First-principles data

Cd4OF6 in P42/nmc / r2SCAN / elastic constant (C11): 146 GPa / elastic constant (C12): 91.2 GPa / elastic constant (C13): 81.9 GPa / elastic constant (C33): 154 GPa / elastic constant (C44): 32.0 GPa / elastic constant (C66): 36.9 GPa